Computed values

* polar orthorhombic (Pca21) ZrO2 with Ce on 6.25% of the cation sites, clamped to the polar phase's (001) plane at +1% biaxial strain, in its own lowest orientation, one quasi-random Zr30Ce2O64 cell: r2SCAN (remark: not checked against measurements) energy relative to the polar Pca21 film -4.4 meV per formula unit
* orthorhombic antipolar Hf₀.₅Zr₀.₅O₂ (space group No. 61, Pbca) containing titanium on 6.25% of its cation sites, film constrained in plane to the (111) net of the polar phase, biaxially strained by -1%, own lowest-energy orientation, alloy modeled by one Hf₁₅Zr₁₅Ti₂O₆₄ SQS: HSE06 on r2SCAN+rVV10 geometries (remark: not checked against measurements) energy relative to the polar Pca21 film -12.4 meV per formula unit
* polar orthorhombic ZrO₂ (space group 29) with cation-site Mg at 3.12% and compensating O vacancies on 1.56% of the O sublattice, film constrained in plane to the (001) net of the polar phase, biaxially strained by -2%, own lowest-energy orientation, alloy modeled by one Zr₃₁MgO₆₃ SQS: PBEsol (remark: not checked against measurements) energy relative to the polar Pca21 film -23.4 meV per formula unit
* tetragonal (P42/nmc) ZrO₂:Sc with Sc at a cation-site fraction of 6.25% and compensating V_O at an O-site fraction of 1.56%, film constrained in plane to the (111) net of the polar phase, biaxially strained by -1%, own lowest-energy orientation, alloy modeled by one Zr₃₀Sc₂O₆₃ SQS: LDA (remark: the same calculation in r2SCAN+rVV10 missed its lab check) energy relative to the polar Pca21 film -14.7 meV per formula unit
* antipolar orthorhombic (Pbca) HfO2, clamped to the polar phase's (101) plane at +2% biaxial strain, in its own lowest orientation: r2SCAN (remark: not checked against measurements) energy relative to the polar Pca21 film -7.1 meV per formula unit
* tetragonal (P42/nmc) Hf₀.₅Zr₀.₅O₂:La with La at a cation-site fraction of 6.25% and compensating V_O at an O-site fraction of 1.56%, film constrained in plane to the (111) net of the polar phase, biaxially strained by +1%, own lowest-energy orientation, alloy modeled by one Hf₁₅Zr₁₅La₂O₆₃ SQS: r2SCAN+rVV10 (remark: this method missed its lab check; the tetragonal cell is distorted, and is tetragonal only on average) energy relative to the polar Pca21 film 13.6 meV per formula unit
* polar orthorhombic Hf₀.₅Zr₀.₅O₂ (space group Pca2₁), film constrained in plane to the (001) net of the polar phase, biaxially strained by -1%, own lowest-energy orientation, alloy modeled by one Hf₁₆Zr₁₆O₆₄ SQS: r2SCAN+rVV10 (remark: not checked against measurements) energy relative to the polar Pca21 film 0.0 meV per formula unit
* cerium-doped HfO₂, orthorhombic, space group Pbcn (No. 60), 6.25% cation-site doping, film constrained in plane to the (001) net of the polar phase, biaxially strained by +2%, own lowest-energy orientation, alloy modeled by one Hf₃₀Ce₂O₆₄ SQS: LDA (remark: not checked against measurements) energy relative to the polar Pca21 film 164.5 meV per formula unit
* orthorhombic antipolar Hf₀.₅Zr₀.₅O₂ (space group No. 61, Pbca) containing cerium on 6.25% of its cation sites, film constrained in plane to the (001) net of the polar phase, biaxially strained by -1%, own lowest-energy orientation, alloy modeled by one Hf₁₅Zr₁₅Ce₂O₆₄ SQS: r2SCAN (remark: not checked against measurements) energy relative to the polar Pca21 film -14.4 meV per formula unit
* P21/c HfO₂ with 3.12% of the cations replaced by Sr, charge-balanced by O vacancies at 1.56% site concentration, film constrained in plane to the (001) net of the polar phase, biaxially strained by -1%, own lowest-energy orientation, alloy modeled by one Hf₃₁SrO₆₃ SQS: LDA (remark: not checked against measurements) energy relative to the polar Pca21 film -26.4 meV per formula unit
* polar orthorhombic ZrO₂ (space group 29) with cation-site Ca at 3.12% and compensating O vacancies on 1.56% of the O sublattice, film constrained in plane to the (111) net of the polar phase, biaxially strained by -1%, own lowest-energy orientation, alloy modeled by one Zr₃₁CaO₆₃ SQS: HSE06 on r2SCAN+rVV10 geometries (remark: not checked against measurements) energy relative to the polar Pca21 film 0.0 meV per formula unit
* polar orthorhombic ZrO₂ (space group 29) with cation-site Sr at 3.12% and compensating O vacancies on 1.56% of the O sublattice, film constrained in plane to the (111) net of the polar phase, biaxially strained by +3%, own lowest-energy orientation, alloy modeled by one Zr₃₁SrO₆₃ SQS: HSE06 on r2SCAN+rVV10 geometries (remark: not checked against measurements) energy relative to the polar Pca21 film 0.0 meV per formula unit